Simulation summary

Calculations on As in place of one Al atom in the top plane of the Al/Ir-terminated IrAl(110) surface with rev-vdW-DF2 yield a height of As above the clean surface's top atoms of 0.49 Å, a displacement of As from the lattice site of 0.49 Å, a distance from As to the nearest Ir of 2.62 Å, a distance from As to the nearest Al of 3.15 Å, a Bader charge of As of 0.13 e and a largest displacement of a host atom of 0.11 Å.
With rev-vdW-DF2, we obtain for As in place of one Mo atom 4.0 Å below the stepped Mo(321) surface a height of As above the clean surface's top atoms of -4.05 Å, a displacement of As from the lattice site of 0.05 Å, a distance from As to the nearest Mo of 2.71 Å, a Bader charge of As of -0.66 e and a largest displacement of a host atom of 0.05 Å.
Calculations on arsenic incorporated at one Si lattice site 5.1 Å beneath the PtSi(011) surface (Si-terminated) (axis convention b < a < c) with rev-vdW-DF2 yield a height of As above the clean surface's top atoms of -5.05 Å, a displacement of As from the lattice site of 0.04 Å, a distance from As to the nearest Pt of 2.54 Å, a distance from As to the nearest Si of 2.97 Å, a Bader charge of As of 0.29 e and a largest displacement of a host atom of 0.13 Å.
Calculations on substitutional As at a top-layer Ru site of Al/Ru-terminated RuAl(110) with rev-vdW-DF2 yield a height of As above the clean surface's top atoms of 0.03 Å, a displacement of As from the lattice site of 0.05 Å, a distance from As to the nearest Al of 2.71 Å, a distance from As to the nearest Ru of 2.91 Å, a Bader charge of As of -0.95 e and a largest displacement of a host atom of 0.18 Å.
Calculations on a substitutional As atom in the top layer of Pt(111) with rev-vdW-DF2 yield a height of As above the clean surface's top atoms of -0.08 Å, a displacement of As from the lattice site of 0.15 Å, a distance from As to the nearest Pt of 2.66 Å, a Bader charge of As of 0.43 e and a largest displacement of a host atom of 0.07 Å.
Calculations on As in place of one Ti atom 1.3 Å below the Al-terminated γ-TiAl(110) surface (indices of the four-atom cell) with rev-vdW-DF2 yield a height of As above the clean surface's top atoms of -1.00 Å, a displacement of As from the lattice site of 0.31 Å, a distance from As to the nearest Ti of 2.64 Å, a distance from As to the nearest Al of 2.77 Å, a Bader charge of As of -1.41 e and a largest displacement of a host atom of 0.20 Å.